According to GGA-PBE, Hg2AgAu [Fm-3m, cubic] (lattice fixed to that of AuAgGa2) has a wavenumber of the lowest-lying optical phonon at the Brillouin zone centre (negative if imaginary) of 98.36 1/cm. According to MACE-MPA-0 (machine-learned potential), CrTiCN [P4/mmm, tetragonal] (remark: not the ground state) has a wavenumber of the lowest-lying optical phonon at the Brillouin zone centre (negative if imaginary) of 90.39 1/cm.